Calculated properties

α-cristobalite SiO2(101) with 4.9 single silanols per nm², reaction La-O-H* + SiH3(NiPr2) → La-O-SiH3* + HNiPr2 (next cycle's ligand exchange; following O-H* + LaCp3 → O-La(C5H5)2* + CpH and then O-La(C5H5)2* + H2O → O-La(C5H5)(OH)* + CpH and then O-La(C5H5)(OH)* + H2O → O-La(OH)2* + CpH; the grafted La is bonded to two O and two OH of the surface), 1.63 nm² cell by rev-vdW-DF2//r²SCAN+rVV10 (remark: r2SCAN+rVV10 missed its lab check on barriers; the reference surface relaxed to a lower form; the saddle may be that of another motion; the starting fragment isn't quite the equation's) -> activation barrier (from an intermediate) 0.11 eV, transition-state energy (relative to the separated reactants) -1.01 eV, reverse barrier (from the adsorbed products) 0.19 eV, overall barrier (largest rise from any state to a later one, desorption included) 0.70 eV